HSE06 gives monoclinic AgAuSe3 [C2/c] a computed bandgap of 1.14 eV.

HSE06 predicts that tetragonal CuZn2GaS4 [I-4] has a computed bandgap of 2.52 eV.

HSE06 predicts that orthorhombic KCuF4 [Cmcm] has a computed bandgap of 3.33 eV.

r2SCAN+rVV10 predicts that rhombohedral RhTe6I3 [R-3c] has a computed bandgap of 1.11 eV.